AgCr2Te4 [#141], point defect Bi(Ag), 1 out of 4
functional: DFT-PBE
remark: doubtful
density of electronic states g(E) within roughly 0.4 eV on either side of the Fermi level: 0.276 states/eV per atom
spin polarisation of the electronic states near the Fermi level: 40.37 %